Calculated properties

DFT (PBEsol) run on (10-11)-oriented LaZn2As2 surface (space group P-3m1, No. 164), 9.7 Å thick film finished: work function Φ = 3.44 eV
HSE12 run on Mg3Y2Au4, (10-10)-oriented slab, ≈8-Å-thick layer with the outermost Au substituted by Cu, indices in the ordered crystal's lattice basis finished: work function Φ = 3.31 eV
hybrid DFT (HSE06) run on Ti5In4, (110) film, about 7 Å thick finished: work function Φ = 4.39 eV
DFT (r2SCAN) run on (110)-oriented La3Cu2Zn surface (space group P4/mmm, No. 123), 10.3 Å thick film finished: work function Φ = 2.79 eV
DFT (PBEsol) run on (100)-oriented AuSn5Sb4 surface (space group I4/mmm, No. 139), 8.5 Å thick film finished: work function Φ = 4.67 eV
DFT (LDA) run on (100)-oriented Sc4AsTe3 surface (space group I4/mmm, No. 139), 5.7 Å thick film finished: work function Φ = 3.88 eV
hybrid DFT (HSE06) run on (100)-oriented ordered HfTa0.5Nb0.5Ge surface (space group Immm, No. 71), 5.7 Å thick film finished: work function Φ = 4.04 eV
r²SCAN+D3(BJ) run on (100)-oriented PtSbSe surface (space group Pmn21, No. 31), 10.2 Å thick film finished: work function Φ = 4.79 eV
r²SCAN+SOC run on (110)-oriented Mg4Sc3Ag surface (space group P4/mmm, No. 123), 9.8 Å thick film finished: work function Φ = 3.82 eV
HSEsol run on MgTiCuIn, (110) film, about 11 Å thick, with Ga for the outermost In (remark: doubtful) finished: work function Φ = 3.93 eV
DFT (PBEsol) run on (110)-oriented Heusler ZrPd2In surface, 6.9 Å thick film finished: work function Φ = 4.03 eV
r²SCAN+D3(BJ) run on ZrTeS4, neutral Te vacancy in a sheet, 36-atom cell finished: work function Φ = 6.52 eV